First-principles data

When a near-interface H_i at the GaN(0001)/Al₂O₃ interface (1.3 Å into the GaN from interface 1, the Ga face, (0001), of GaN against Al2O3, bonded to 1 N at charge +1, bonded to 1 Ga at charge -1) is calculated with DFT-HSE06 (remark: one site in one model; the H stays a proton, with its electrons on the stack's own atoms; this method missed its lab check), the a_iso (69Ga, atom with the most spin, q = 0) is 3619.3 MHz.
We ran DFT-HSE06 on a vacant N site near the interface of SiO₂ on both polar faces of GaN (3.9 Å into the GaN from interface 1, the Ga face, (0001), of GaN against SiO2, at a site bonded to 4 Ga) (remark: one site in one model; this method missed its lab check) and found that its a_iso (69Ga, atom with the most spin, q = 0) is 1135.4 MHz.
When V_O with added H near the a-SiO₂/a-InGaZnO₄ interface (2.2 Å into the amorphous InGaZnO4 from interface 1) is calculated with DFT-HSE06 (remark: one site in one model; the passivant doesn't stay bonded at the defect; its depth differs with its charge; this method missed its lab check), the a_iso (69Ga, atom with the most spin, q = +2) is 1501.9 MHz.
When O vacancy near the amorphous HfO₂/amorphous InGa₃Zn₂O₈ interface (5.0 Å into the amorphous InGa3Zn2O8 from interface 1, at a site bonded to 2 Ga + 1 Zn) is calculated with DFT-HSE06 (remark: one site in one model; this method missed its lab check), the a_iso (69Ga, atom with the most spin, q = +1) is 2762.3 MHz.
When V_O with added H near the a-Al₂O₃/a-InGaZnO₄ interface (1.2 Å into the amorphous Al2O3 from interface 1) is calculated with DFT-HSE06 (remark: one site in one model; the passivant doesn't stay bonded at the defect; this method missed its lab check), the a_iso (69Ga, atom with the most spin, q = +2) is 3100.4 MHz.
When an N vacancy near the interface of Al2O3 on Al0.25Ga0.75N(0001) (1.5 Å into the Al0.25Ga0.75N from interface 1, the Ga face, (0001), of Al0.25Ga0.75N against Al2O3, at a site bonded to 1 Al + 3 Ga) is calculated with DFT-HSE06 (remark: one site in one model; the defect moves or rebonds away from this site; this method missed its lab check), the a_iso (69Ga, atom with the most spin, q = +2) is 1955.0 MHz.
We ran DFT-HSE06 on a vacant N site near the interface of Si₃N₄ on both polar faces of GaN (3.3 Å into the GaN from interface 2, the N face, (000-1), of GaN against Si3N4, at a site bonded to 4 Ga) (remark: one site in one model; this method missed its lab check) and found that its a_iso (69Ga, atom with the most spin, q = +2) is 224.2 MHz.
We ran DFT-HSE06 on an N vacancy near the pseudomorphic Al₀.₂₅Ga₀.₇₅N/GaN(0001) interface (0.9 Å into the GaN from interface 2, the N face, (000-1), of GaN against Al0.25Ga0.75N, at a site bonded to 1 Al + 3 Ga) (remark: one site in one model; this method missed its lab check) and found that its a_iso (69Ga, atom with the most spin, q = 0) is 1410.2 MHz.